## (010) As1 Sc1 Te1 surface in Pnma, film 7.8 angstroms in thickness
r2SCAN+SOC results
conduction band minimum below the vacuum level: 4.29 eV

## (100) Cu1 Ni1 O2 surface in C2/m, film 9.7 angstroms in thickness
r2SCAN meta-GGA results
remark: doubtful
conduction band minimum below the vacuum level: 4.46 eV

## ordered GaTe0.25S0.75 in Cm, free-standing 2D crystal, 1-layer slab
TASK results
remark: doubtful
conduction band minimum below the vacuum level: 2.88 eV

## (11-20) As1 La1 S1 Sr1 surface in R3m, film 6.5 angstroms in thickness
N12-SX results
conduction band minimum below the vacuum level: 2.55 eV

## (11-20) Ba2 Cd1 O2 S2 Zn1 surface in P3m1, film 10.2 angstroms in thickness
r2SCAN+rVV10 results
conduction band minimum below the vacuum level: 1.97 eV

## (010) Hg2 Se3 Te2 Zn3 surface in Cm, film 8.5 angstroms in thickness
N12-SX results
conduction band minimum below the vacuum level: 3.66 eV

## Ca2 F2 S1, thin film exposing the (11-20) face, roughly 10 angstroms thick, using the ordered phase's crystallographic axes, outermost calcium atoms replaced by lead
DFT (PBEsol) results
conduction band minimum below the vacuum level: 2.77 eV

## (010) Hg4 Se4 Te1 Zn1 surface in Imm2, film 8.7 angstroms in thickness
r2SCAN meta-GGA results
conduction band minimum below the vacuum level: 4.53 eV

## Hf3 S4 Se6 Ti2, free-standing 2D crystal
rMS-RPBEl results
conduction band minimum below the vacuum level: 5.08 eV

## Al1 Ga1 S3, neutral S vacancy (V_S) (next to 2 Al and 1 Ga) in a sheet, periodic cell with 20 atoms
r2SCAN meta-GGA results
remark: doubtful
conduction band minimum below the vacuum level: 4.00 eV

## (110) Hg1 K1 Te1 Tl1 surface in F-43m, film 5.7 angstroms in thickness
vdW-DF-cx results
remark: doubtful: the cells may differ in a second way, such as a distortion that only some of them made, so their differences needn't come from the stated change
conduction band minimum below the vacuum level: 1.81 eV

## (11-20) strontium metatantalate surface in P-31m, film 10.6 angstroms in thickness
DFT-LDA results
conduction band minimum below the vacuum level: 3.72 eV

## strontium nitride fluoride, thin film exposing the (001) face, thickness ≈ 13 Å
HSE06 hybrid DFT results
conduction band minimum below the vacuum level: 1.22 eV

## (001) Bi1 Ca1 Cl1 O2 surface in P2_1/m, film 14.9 angstroms in thickness
r2SCAN meta-GGA results
conduction band minimum below the vacuum level: 0.77 eV

## (11-20) Cd4 S4 Te1 Zn1 surface in R3m, film 8.3 angstroms in thickness
HSE06 hybrid DFT results
conduction band minimum below the vacuum level: 3.82 eV

## As2 Li3 Y1, thin film exposing the (10-10) face, roughly 11 angstroms thick, using the ordered phase's crystallographic axes, outermost lithium atoms replaced by silver
HLE16 results
conduction band minimum below the vacuum level: 4.72 eV